First-principles data

r2SCAN run on monoclinic Zr2CuSi2 (space group C2/m) finished: B0 = 153 GPa